Crystal, Symmetry, Case, measured, Method, Remark, CBM depth below vacuum [eV]
monoclinic GaAlO3, C2/m, "(100) surface, 17.7 Å film", -, HSE06@PBE, -, 3.39
(112̄0) SrPbF₄ surface, R3̄m, 6.2 Å slab, -, HSE06@PBE, -, 1.11
In2Al3P2As3, R3m, "(11-20) surface, 6.1 Å film", -, DFT (LDA), -, 5.12
lead difluoride (PbF₂), -, "(001) thin film, ~8 Å thick, outermost Pb replaced by Cd", -, DFT-PBEsol, -, 3.64
beta-gallium(II) selenide, -, "2D form, 1-layer", GaSe (phase not stated): electron affinity = 3.35 eV, PBE+D3, -, 3.58
(001) beta-caesium chloride surface, -, 13.8 Å slab, -, vdW-DF-C09, -, 0.47
(100) AgAuTe surface, Cmcm, 8.8 Å slab, -, DFT-PBEsol, -, 4.31
(112̄0) Ga₃AlP₃As surface, R3m, 7.8 Å slab, -, DFT-PBEsol, -, 4.26
(100) perovskite magnesium metagermanate surface, -, 7.7 Å slab, -, PBEsol+D3(BJ), -, 4.49
(010) ordered Mg₀.₂₅Zn₀.₇₅O surface, Cm, 8.1 Å slab, -, DFT (LDA), -, 4.32
ordered Cd₀.₂₅Zn₀.₇₅S, -, "(112̄0) thin film, ≈8-Å-thick layer with the outermost S substituted by Se, indices in the ordered crystal's lattice basis", -, PBE+D3, -, 3.89
monazite-type strontium chromate(VI), -, "(001)-oriented surface, 10.3 Å slab", -, DFT-PBEsol, doubtful, 4.85
Al₂Ga₂TeSeS₂, -, 2D form, -, SCAN, doubtful, 4.01
Hg2ZnTe3, Imm2, "(010) surface, 6.9 Å film", -, DFT-PBE, -, 4.11
(100) beta-NaFeO2-type magnesium silicon nitride surface, -, 10.6 Å slab, -, HSE06@PBE, -, 2.27
rutile (titania), -, "(001)-oriented surface, 4.4 Å slab", "TiO2 (rutile, P42/mnm): electron affinity = 3.9 eV (approximate)", HSEsol, -, 3.52
Ge3Si, R3m, "(11-20) surface, 5.9 Å film, hydrogen-capped", -, PBE+D3, -, 2.94
Ge2Sb2Te5, Cm, "(010) surface, 6.0 Å film", -, DFT-PBEsol, -, 3.86
(112̄0) ordered AlP₀.₅As₀.₅ surface, R3m, 3.9 Å slab, -, DFT (LDA), -, 3.97
(100) InGa₂PAs₂ surface, Imm2, 4.0 Å slab, -, DFT-PBEsol, -, 3.83
Sc2GaAlN4, P4/mmm, "(110) surface, 8.7 Å film", -, SCAN, -, 3.13
wurtzite MgTe, P63mc, "(10-10) surface, 7.9 Å film", -, DFT (LDA), -, 3.77
(001) beta-ruthenium tetraphosphide surface, -, 11.7 Å slab, -, DFT-PBEsol, -, 4.81
Sb₄As₃Br₃, C2/m, "2D form, 2-layer stack", -, r2SCAN+D3(BJ), -, 4.97